Simulation summary

Calculations on gamma-MoC (P-6m2) (+2% biaxial strain in the (0001) plane, other dimensions held) with HSE03 yield a lowest optical phonon at the zone centre (negative if imaginary) of 502.0 cm⁻¹. Calculations on Zr3SiSe (Cmcm, orthorhombic) (+2.4% biaxial strain in the (001) plane) with MACE-MPA-0 (machine-learned potential) yield a lowest optical phonon at the zone centre (negative if imaginary) of 63.45 cm⁻¹. Calculations on AcAg2BS4 (I222) (-1.2% uniaxial strain along [100]) with HSE06 yield a lowest optical phonon at the zone centre (negative if imaginary) of 25.25 cm⁻¹. With PBEsol, we obtain for epsilon-FeSi-type NiSi a lowest optical phonon at the zone centre (negative if imaginary) of 118.0 cm⁻¹. With r²SCAN, we obtain for MgHg4S4Se (R3m, rhombohedral) (+1.6% biaxial strain in the (0001) plane, other dimensions held) a lowest optical phonon at the zone centre (negative if imaginary) of 19.38 cm⁻¹. Calculations on the Au-Cu compound Au4Cu3 (I4/mmm, tetragonal) with PBEsol yield a lowest optical phonon at the zone centre (negative if imaginary) of 51.39 cm⁻¹. With PBEsol, we obtain for KLa2NbO6 (potassium lanthanum niobium oxide) (C2/m, monoclinic) (+3% biaxial strain in the (010) plane, other dimensions held) a lowest optical phonon at the zone centre (negative if imaginary) of 79.44 cm⁻¹. Calculations on KIrS2 (potassium iridium sulfide) (R3m, rhombohedral) with PET-OMAD-S+D3(BJ) (machine-learned potential) yield a lowest optical phonon at the zone centre (negative if imaginary) of 120.0 cm⁻¹. With HSEsol, we obtain for SrBePH (P3m1, trigonal) a lowest optical phonon at the zone centre (negative if imaginary) of 197.8 cm⁻¹. With GAM, we obtain for the Ni-Cu-Ga-Al compound NiCuGaAl (F-43m, cubic) a lowest optical phonon at the zone centre (negative if imaginary) of 164.6 cm⁻¹. With MACE-MPA-0 (machine-learned potential), we obtain for Zr4GeSi (I422) (-1.5% biaxial strain in the (100) plane) a lowest optical phonon at the zone centre (negative if imaginary) of 104.7 cm⁻¹. With PBEsol, we obtain for Ba2SnPbO6 (barium tin lead oxide) (C2/m, monoclinic) a lowest optical phonon at the zone centre (negative if imaginary) of 55.61 cm⁻¹. Calculations on Ag2HgSnS3Se (Cm, monoclinic) (+1% uniaxial strain along [010]) with PBEsol yield a lowest optical phonon at the zone centre (negative if imaginary) of 23.18 cm⁻¹. Calculations on Cu2CrS4 (copper chromium sulfide) (I-42m, tetragonal) with rVV10 yield a lowest optical phonon at the zone centre (negative if imaginary) of 90.22 cm⁻¹. Calculations on CdHfO3 (cadmium hafnium oxide) (R-3, rhombohedral) (+0.8% biaxial strain in the (10-10) plane) with HSE06 yield a lowest optical phonon at the zone centre (negative if imaginary) of 100.1 cm⁻¹. With HSE06, we obtain for CdCo2P2 (cadmium cobalt phosphide) (I4/mmm, tetragonal) (+0.75% biaxial strain in the (100) plane) a lowest optical phonon at the zone centre (negative if imaginary) of 120.6 cm⁻¹. Calculations on 2H-AuAlO2 (P6_3/mmc, hexagonal) with SG4 yield a lowest optical phonon at the zone centre (negative if imaginary) of 57.23 cm⁻¹. With PBEsol, we obtain for the Nb-Sc-Zn compound Nb3Sc2Zn (P4/mmm, tetragonal) a lowest optical phonon at the zone centre (negative if imaginary) of 63.07 cm⁻¹. Calculations on RuPdNi2Si8 (ruthenium palladium nickel silicide) (P4/mmm, tetragonal) with PBEsol yield a lowest optical phonon at the zone centre (negative if imaginary) of 116.9 cm⁻¹, a resistivity from phonons at 300 K (in the basal plane) of 16.30 μΩ cm, a resistivity from phonons at 300 K (along c) of 20.07 μΩ cm, an electron-phonon coupling constant λ of 0.307 and an electrons' mean free path at 300 K of 12.10 nm. With PBEsol, we obtain for Ga2Al2PSb3 (Amm2, orthorhombic) a lowest optical phonon at the zone centre (negative if imaginary) of 40.72 cm⁻¹, a mean lattice thermal conductivity at 300 K of 15.39 W/(m K) and a mean lattice thermal conductivity at 300 K with a single isotope of each element of 15.68 W/(m K). Calculations on Hg3Zn4Se7 (mercury zinc selenide) (R3, rhombohedral) (on the lattice of Cd3Zn4Se7) with HSE06 yield a lowest optical phonon at the zone centre (negative if imaginary) of 33.37 cm⁻¹. Calculations on SnS2 (tin sulfide) (I4/mmm, tetragonal) with r2SCAN+rVV10 yield a lowest optical phonon at the zone centre (negative if imaginary) of -30.06 cm⁻¹. Calculations on the W-Pt-Cu compound WPt2Cu (P4/mmm, tetragonal) with HISS+SOC yield a lowest optical phonon at the zone centre (negative if imaginary) of 105.4 cm⁻¹. With MACE-MPA-0 (machine-learned potential), we obtain for TiNiGe (titanium nickel germanide) (P-62m, hexagonal) a lowest optical phonon at the zone centre (negative if imaginary) of 96.79 cm⁻¹. Calculations on LiZrCu4 (F-43m) with r²SCAN yield a lowest optical phonon at the zone centre (negative if imaginary) of 116.8 cm⁻¹. Calculations on Sn6STe5 (P-3m1, trigonal) (-3% biaxial strain in the (10-10) plane) with PET-OMat-S (machine-learned potential) yield a lowest optical phonon at the zone centre (negative if imaginary) of -50.74 cm⁻¹. With PET-OMat-S (machine-learned potential), we obtain for Ti4SiC2As (P-6m2, hexagonal) a lowest optical phonon at the zone centre (negative if imaginary) of 119.7 cm⁻¹. Calculations on Sr3PBr3 (Pm-3m, cubic) with PET-OMAD-S+D3(BJ) (machine-learned potential) yield a lowest optical phonon at the zone centre (negative if imaginary) of 20.86 cm⁻¹. Calculations on ordered CdSe0.2Te0.8 (I-4m2, tetragonal) with r²SCAN yield a lowest optical phonon at the zone centre (negative if imaginary) of 29.83 cm⁻¹, a mean lattice thermal conductivity at 300 K of 4.181 W/(m K), a lattice thermal conductivity across the c axis at 300 K of 4.457 W/(m K) and a mean lattice thermal conductivity at 300 K with a single isotope of each element of 4.226 W/(m K). With PBEsol, we obtain for Na3MnH6 (sodium manganese hydride) (R-3, rhombohedral) (-1.2% biaxial strain in the (11-20) plane) a lowest optical phonon at the zone centre (negative if imaginary) of 78.05 cm⁻¹. Calculations on Ba2Eu2InGa3Al4 (I4mm, tetragonal) with PBEsol yield a lowest optical phonon at the zone centre (negative if imaginary) of 56.94 cm⁻¹. Calculations on the Zr-V-Au compound ZrVAu (P4/nmm, tetragonal) (at 2.5 GPa) with PBEsol yield a lowest optical phonon at the zone centre (negative if imaginary) of 69.14 cm⁻¹.